At the PBEsol level, CoRu (No. 221) (on the lattice of CoFe) shows a near-Fermi-level density of states (DOS, window half-width ≈ 0.2 eV) of 1.573 states/eV per atom, a mean Fermi velocity ⟨vF⟩ of 3.273 10⁵ m/s, a spin polarization near the Fermi level of -53.44 % and a highest spin magnetic moment among all atomic sites of 1.125 Bohr magnetons. According to LDA, ZrTiVN₃ (No. 156) (+0.8% uniaxial strain along [1-100]) has a near-Fermi-level density of states (DOS, window half-width ≈ 0.2 eV) of 0.519 states/eV per atom. According to LDA, InAuB2C2 (P-3m1) has a near-Fermi-level density of states (DOS, window half-width ≈ 0.2 eV) of 0.360 states/eV per atom. At the vdW-DF-cx level, ZnGeN₂ (No. 46) (at 10 GPa) shows a near-Fermi-level density of states (DOS, window half-width ≈ 0.2 eV) of 0.105 states/eV per atom. According to rVV10, PdCoSi₄ (No. 166) (at 10 GPa) has a near-Fermi-level density of states (DOS, window half-width ≈ 0.2 eV) of 0.189 states/eV per atom. At the r²SCAN level, CaIn₂Sn (No. 123) shows a near-Fermi-level density of states (DOS, window half-width ≈ 0.2 eV) of 0.458 states/eV per atom. According to LDA (VWN), MoCoAl₂ (No. 123) has a near-Fermi-level density of states (DOS, window half-width ≈ 0.2 eV) of 0.637 states/eV per atom and a mean Fermi velocity ⟨vF⟩ of 3.811 10⁵ m/s. According to vdW-DF-cx, BiSb3SeTe5 (Imm2) (+1.5% biaxial strain in the (001) plane, other dimensions held) has a near-Fermi-level density of states (DOS, window half-width ≈ 0.2 eV) of 0.574 states/eV per atom. At the PBEsol level, La2TiRuO6 (P4/mmm) shows a near-Fermi-level density of states (DOS, window half-width ≈ 0.2 eV) of 0.266 states/eV per atom. At the PBE level, α-MnTe (remark: doubtful) shows a near-Fermi-level density of states (DOS, window half-width ≈ 0.2 eV) of 0.124 states/eV per atom. According to r²SCAN, PtPdGeSi (Pmc21) (+1.6% uniaxial strain along [001]) has a near-Fermi-level density of states (DOS, window half-width ≈ 0.2 eV) of 0.233 states/eV per atom, a strain energy of 2.168 meV atom⁻¹ and a longitudinal stress in uniaxial tension (+) or compression (−) of 2.643 GPa. According to LAK, TiRh (No. 187) (remark: doubtful: it relaxed to a cell whose proportions differ from the given one's by over 8%) has a near-Fermi-level density of states (DOS, window half-width ≈ 0.2 eV) of 1.188 states/eV per atom and a mean Fermi velocity ⟨vF⟩ of 2.726 10⁵ m/s.